| crystal | symmetry | case | theory | remark | surface energy [J m⁻²] | measured |
|---|---|---|---|---|---|---|
| ordered Ta0.5Nb0.5N | No. 44 | (100)-oriented surface, 8.7 Å slab | DFT (PBEsol) | - | 3.6 | - |
| ZrAs2 | No. 62 | (010)-oriented surface, 3.6 Å slab | DFT (PBEsol) | doubtful: it includes the strain energy of another functional's geometry | 1.1 | - |
| rutile RuO2 | - | (001)-oriented surface, 7.7 Å slab | PET-OMat-S (machine-learned potential) | - | 1.8 | - |
| HfNi2Si2 | No. 139 | (100)-oriented surface, 5.6 Å slab | DFT (PBE) | - | 2.2 | - |
| CaMoO4 | No. 88 | (001)-oriented surface, 11.1 Å slab | r2SCAN meta-GGA | - | 0.6 | - |
| Na2PbO2 | P212121 | (010) surface, 13.5 Å film | MACE-MPA-0+D3(BJ) (machine-learned potential) | - | 0.9 | - |
| ferruccite (NaBF4) | - | (001)-oriented surface, 3.5 Å slab | r2SCAN meta-GGA | - | 0.2 | - |
| AuGa | No. 62 | (100)-oriented surface, 12.4 Å slab | DFT (PBE) | - | 0.7 | - |
| MgAl4 | No. 12 | (001)-oriented surface, 6.2 Å slab | MEAM (force field) | - | 0.8 | - |
| ordered Mg0.5Zn0.5O | No. 187 | (11-20)-oriented surface, 5.3 Å slab | rigid-ion Morse (force field) | - | 1.2 | - |
| ordered ZnS0.4Se0.6 | No. 119 | (100)-oriented surface, 4.0 Å slab | DFT (PBE) | - | 0.3 | - |
| TaNO | No. 12 | (001)-oriented surface, 12.8 Å slab | MACE-MPA-0 (machine-learned potential) | - | 1.0 | - |
| SiO2 | Pna21 | (010) surface, 17.8 Å film | DFT-LDA | doubtful: it includes the strain energy of another functional's geometry | 2.1 | SiO2 (phase not stated): mean surface energy = 0.287 J/m² (surface free energy in vacuo) |
| TiNbSi4 | No. 22 | (110)-oriented surface, 8.4 Å slab | rev-vdW-DF2 | doubtful: it includes the strain energy of another functional's geometry | 2.6 | - |
| ZrPtSi2 | No. 26 | (010)-oriented surface, 20.8 Å slab | DFT (PBEsol) | - | 2.5 | - |
| RuNiSi2 | No. 4 | (001)-oriented surface, 4.6 Å slab | DFT (PBEsol) | - | 2.1 | - |